Computed values

rev-vdW-DF2 gives the transition state for diffusion of O into the Si-terminated MnP-type RhSi(011) surface (axes b < a < c, the most weakly bound atom of an adsorbed layer of 5.1 O atoms/nm² (4 per cell), with the others left on the surface, between its most stable site on the surface and that up to 2.15 Å deep) (remark: the saddle leads to a state with a displaced host atom) a height of O above the clean surface's top atoms of -0.49 Å, a distance from O to the nearest Si of 1.66 Å, a distance from O to the nearest Rh of 1.99 Å, a distance from O to the nearest other O of the layer of 2.57 Å and a Bader charge of O of -1.22 e.